1. chalcopyrite AgAlS2: DFT-HSE06 ε∞ 5.03, index of refraction 2.24, optical birefringence 0.068, optical reflectivity at photon energies below Eg 0.147, electronic dipole polarizability 11.6 Å³ per formula unit [observed: refractive index 2.3 (chalcopyrite)]
2. Mg31NiO32 in No. 221: r2SCAN+U and HSE06 ε∞ 3.03, lattice contribution to the permittivity ε_latt 6.72, index of refraction 1.74, optical birefringence 0.000, optical reflectivity at photon energies below Eg 0.073, electronic dipole polarizability 57.2 Å³ per formula unit
3. NASICON-type NaHf2(AsO4)3: DFT-HSE06 ε∞ 2.80, index of refraction 1.67, optical birefringence 0.018, optical reflectivity at photon energies below Eg 0.063, electronic dipole polarizability 24.9 Å³ per formula unit
4. Bi2MnInO6 in No. 1: DFT-HSE06 ε∞ 5.43, index of refraction 2.33, optical birefringence 0.184, optical reflectivity at photon energies below Eg 0.160, electronic dipole polarizability 19.4 Å³ per formula unit
5. GdCuO3 in No. 62: DFT-HSE06 ε∞ 6.33, index of refraction 2.52, optical birefringence 0.431, optical reflectivity at photon energies below Eg 0.186, electronic dipole polarizability 8.87 Å³ per formula unit
6. perovskite BiInO3 in No. 33: DFT-HSE06 ε∞ 5.14, index of refraction 2.27, optical birefringence 0.089, optical reflectivity at photon energies below Eg 0.150, electronic dipole polarizability 9.79 Å³ per formula unit
7. Ca6S5 in No. 12: r2SCAN and r2SCAN+rVV10 ε∞ 6.53, lattice contribution to the permittivity ε_latt 6.01, index of refraction 2.56, optical birefringence 0.011, optical reflectivity at photon energies below Eg 0.192, electronic dipole polarizability 42.0 Å³ per formula unit
8. KSe3 in No. 5: r2SCAN and r2SCAN+rVV10 ε∞ 7.50, lattice contribution to the permittivity ε_latt 4.87, index of refraction 2.74, optical birefringence 1.013, optical reflectivity at photon energies below Eg 0.216, electronic dipole polarizability 19.9 Å³ per formula unit